Simulation summary

A slab cut parallel to the (010) plane of V₄Ni₂P₃ (film thickness ca. 10 Å, Miller–Bravais indices {10-10} in the hexagonal parent, W substitution at the outermost V positions) was studied in HSEsol, where its theoretical bandgap energy equals 0.0 eV.

Within HSE06, LaPd2GaGe [P4/nmm] is found to have a theoretical bandgap energy of 0.0 eV.